When MnCu5Al (P4/mmm) is calculated with HSE12 (remark: not the ground state), the density of states within about 0.4 eV of the Fermi level is 0.259 states/eV per atom and the largest spin moment on one atom is 4.482 μB.
When As$_3$Ba$_2$Mn$_2$PRh$_2$ (#5) (at p = 4.5 GPa) is calculated with r2SCAN+rVV10, the density of states within about 0.2 eV of the Fermi level is 0.519 states/eV per atom.
We ran r2SCAN0 on carbon bisulfide (#62) (at p = 1.5 GPa) and found that its calculated band gap is 4.18 eV.
We ran HSE06 on MoS$_6$Sn$_2$ (#162) (remark: doubtful: it includes the strain energy of another functional's geometry) and found that its energy of formation is -0.37 eV per atom.